Simulation summary

Formula & Space group & Case & Method & Result \\
\hline
rock-salt PbSe & Fm-3m & +4.5% shear strain between [110] and [001] & HSE06 & average nearest-neighbor distance 3.086 Å; shortest Se–neighbor distance in the first coordination shell 3.086 Å; d$_{max}$ from Se to its first coordination shell 3.086 Å \\
γ'-molybdenum monocarbide & - & on the lattice of MoN & r²SCAN & average nearest-neighbor distance 2.168 Å; average C-site bond length (6 nearest neighbors) 2.174 Å \\
Ta$_{6}$O & C2/m, #12 & +2.4% biaxial strain in the (001) plane, other dimensions held & r²SCAN & average nearest-neighbor distance 2.204 Å; shortest Ta–neighbor distance in the first coordination shell 2.077 Å; d$_{max}$ from Ta to its first coordination shell 2.299 Å \\
Ga$_{3}$Al$_{2}$BAs$_{6}$ & P3m1, #156 & +1.6% biaxial strain in the (0001) plane, other dimensions held & HSE06 & average nearest-neighbor distance 2.381 Å; shortest As–neighbor distance in the first coordination shell 2.066 Å; d$_{max}$ from As to its first coordination shell 2.479 Å \\
CdAlSiN$_{3}$ & P2$_{1}$, #4 & +3% biaxial strain in the (100) plane, other dimensions held & HSE06 & average nearest-neighbor distance 1.874 Å; shortest Al–neighbor distance in the first coordination shell 1.901 Å; d$_{max}$ from Al to its first coordination shell 1.963 Å \\
ZrHfN2 & Pmmn & on the lattice of ZrTiN2 & r²SCAN & average nearest-neighbor distance 2.187 Å; average Hf-site bond length (6 nearest neighbors) 2.193 Å \\
ScZrGa & I4mm, #107 & on the lattice of ScZrAl & PBEsol & average nearest-neighbor distance 2.934 Å; average Ga-site bond length (12 nearest neighbors) 3.006 Å \\
ordered TiMoSe$_{2.5}$Te$_{1.5}$ & P3m1, #156 & +3% biaxial strain in the (0001) plane, other dimensions held & r2SCAN+rVV10 & average nearest-neighbor distance 2.625 Å; shortest Mo–neighbor distance in the first coordination shell 2.589 Å; d$_{max}$ from Mo to its first coordination shell 2.743 Å \\
Zr3Co & Cmcm & +0.75% shear strain between [010] and [001] & r²SCAN & average nearest-neighbor distance 2.579 Å; shortest Co–neighbor distance in the first coordination shell 2.565 Å; d$_{max}$ from Co to its first coordination shell 2.616 Å \\
LaTeBr & P4/nmm & on the lattice of LaTeCl & r²SCAN & average nearest-neighbor distance 3.136 Å; average Br-site bond length (8 nearest neighbors) 3.162 Å \\
MgO (magnesium oxide) & P3m1, #156 & +1.2% shear strain between [1-100] and [11-20] & r²SCAN & average nearest-neighbor distance 1.972 Å; shortest O–neighbor distance in the first coordination shell 1.969 Å; d$_{max}$ from O to its first coordination shell 1.995 Å \\
CdO (cadmium oxide) & P3$_{2}$21, #154 & on the lattice of HgO & r2SCAN+D3(BJ) & average nearest-neighbor distance 2.307 Å; average Cd-site bond length (2 nearest neighbors) 2.307 Å \\
In2AlAs2Bi & Cm & on the lattice of In2AlAs2Sb & r²SCAN & average nearest-neighbor distance 2.556 Å; average Bi-site bond length (4 nearest neighbors) 2.807 Å \\
FeIn$_{3}$ & P4$_{2}$/mnm, #136 & on the lattice of RuIn3 & r²SCAN & average nearest-neighbor distance 2.700 Å; average Fe-site bond length (9 nearest neighbors) 2.732 Å \\
ordered MgS$_{0.5}$Te$_{0.5}$ & R3m, #160 & +4.5% biaxial strain in the (0001) plane, other dimensions held & r²SCAN & average nearest-neighbor distance 2.599 Å; shortest Te–neighbor distance in the first coordination shell 2.790 Å; d$_{max}$ from Te to its first coordination shell 2.836 Å \\
Pt$_{3}$Ge & Pm$\bar{3}$m, #221 & on the lattice of Ni3Ge & r²SCAN & average nearest-neighbor distance 2.498 Å; average Pt-site bond length (12 nearest neighbors) 2.498 Å \\